Computed values

When interstitial H next to interstitial O in bixbyite In2O3 (space group Ia-3) (charge 0, spin 1/2, about C1 symmetry, nucleus: In with 6 O at 2.13 to 2.26 Å, 2.5 Å from the atom with the most spin) is calculated with HSE06 (remark: this charge is never the stable one), the quadrupolar coupling constant C_Q of ¹¹⁵In is 162 MHz, the EFG asymmetry parameter η is 0.62, the Voronoi spin population of the atom is -0.004 electrons, the spin-up minus spin-down s occupation in the atom's PAW sphere is -0.004 electrons, the integrated p spin density inside the atomic PAW sphere is -0.004 electrons and the d-projected spin magnetization within the atom's PAW sphere is 0.002 electrons.